r2SCAN predicts that Ge-site B in zinc-blende Si0.5Ge0.5 (an ordered alloy, charge -1, Td symmetry) has a mean B–Si distance over 4 neighbors of the defect B atom in a 64-site cell with one k-point of 2.101 Å and a total spin magnetic moment of 0 μ_B.